First-principles data

harmonic transition-state theory on optB88-vdW//rev-vdW-DF2 run on surface step Rh(CH2CHCH2)(CO)2* + O* → Rh(CH2CHCH)(CO)2* + OH* on the (100) face of rhodium (remark: the same calculation in rev-vdW-DF2 missed its lab check on barriers) finished: log10 of the forward rate constant in s⁻¹ at 200 °C, per site at unit coverages = 4.3, log10 of the forward rate constant in s⁻¹ at 300 °C, per site at unit coverages = 5.8, log10 of the forward rate constant in s⁻¹ at 400 °C, per site at unit coverages = 6.8, 300 °C reverse rate constant per site at unit coverages, log10(k/s⁻¹) = 3.0